* SrTiO3(1 1 1) (space group No. 221), cubic perovskite structure, 15.8 Å slab, with a stepped cut in a cell of 5.52 × 9.57 Å: DFT-r2SCAN (remark: in r2SCAN the structure is unstable, or nearly so, even before it's strained; may depend on the slab's thickness; may be a surface state) depth of the highest filled level below the vacuum level 6.19 eV
* TiO2 (space group P42/mnm), (001) surface, rutile-type structure, 17.7 Å slab, relaxed in the 1×1 cell, cut between atomic planes 1.48 Å apart, with Ti and O outermost on both sides: DFT-r2SCAN (remark: may depend on the slab's thickness; may be a surface state) depth of the highest filled level below the vacuum level 5.79 eV
* SrO(1 1 0) (space group No. 225), 16.4 Å slab, with a stepped cut in a cell of 5.16 × 7.30 Å: DFT-r2SCAN (remark: may be a surface state) depth of the highest filled level below the vacuum level 3.80 eV